Calculated properties

We ran PBEsol+DMFT at 600 K with a fixed double counting, paramagnetic on cubic double perovskite Ba2FeMoO6 (double counting: fixed, kelvin: 600) and found that its band gap of the paramagnetic state from DMFT is 0.4 eV, its DMFT long-time local moment along one axis in the paramagnetic state, maximum over sites is 3.8 Bohr magnetons and its largest DMFT instantaneous local moment m_inst along the spin quantisation axis is 3.82 Bohr magnetons.
When TiV2Cl6 (No. 163) is calculated with r2SCAN+U+rVV10, the volume is 22.1 Å³/atom.
When AgRhP2S6 (P-31c) is calculated with r2SCAN+rVV10, the volume is 20.0 Å³/atom.
When SrCoF5 (No. 15) is calculated with r2SCAN+U, the volume is 15.8 Å³/atom.
When RbAuF2 (R-3m) is calculated with DFT (r2SCAN), the density is 5.15 g/cc and the E_coh is 3.31 eV atom⁻¹.
When CsCdSb (P63/mmc) is calculated with HSE06 with spin-orbit coupling, the calculated VBM–CBM gap is 0.60 eV.
When CaCo2O4 (No. 88) is calculated with r2SCAN+U, the net magnetization is 0.00 μB/atom.
When SiH2Cl2 (No. 60) is calculated with r2SCAN+rVV10, the formation energy from the elements is -0.77 eV atom⁻¹.
When YVI6 (No. 146) is calculated with r2SCAN+rVV10, the net magnetization is 0.25 μB/atom.
When NaCo4O8 (No. 87) (double counting: following, kelvin: 600) is calculated with PBEsol+DMFT at 600 K, paramagnetic, the band gap of the paramagnetic state from DMFT is 0.0 eV, the DMFT mass enhancement is 1.9, the Sommerfeld constant per formula unit calculated within DMFT is 97.6 mJ/(mol K²), the DMFT long-time local moment along one axis in the paramagnetic state, maximum over sites is 0.5 Bohr magnetons and the largest DMFT instantaneous local moment m_inst along the spin quantisation axis is 1.46 Bohr magnetons.
We ran r2SCAN+rVV10 on PbSnTe2 (No. 166) and found that its density is 7.31 g/cc, its decomposition energy (negative if stable) is 5 meV/atom and its E_coh is 3.28 eV atom⁻¹.
When Li4CoTeO6 (No. 5) is calculated with r2SCAN+U, the formation energy from the elements is -1.88 eV atom⁻¹.
We ran DFT (r2SCAN) on Na2FeSnS4 (I-4) and found that its density is 2.91 g/cc, its decomposition energy (negative if stable) is 34 meV/atom and its E_coh is 3.61 eV atom⁻¹.
We ran DFT (r2SCAN) on ScTe (No. 194) (spin-restricted) and found that its modulus of rigidity (G) is 34 GPa and its Young's modulus E is 88 GPa.
When Na6Si2O7 (No. 1) is calculated with the RPA on the volume (on PBEsol's orbitals), the V0 (RPA) is 12.87 Å³/atom.
When AlGe2 (No. 138) is calculated with DFT (r2SCAN), the volume is 23.5 Å³/atom.